Compound, Space group, Method, Remark, Highest phonon wavenumber at q = 0 (without LO–TO splitting) [cm-1]
L12 Pt3In, Pm-3m, PET-MAD-S 1.6 (machine-learned potential), without LO-TO splitting, 178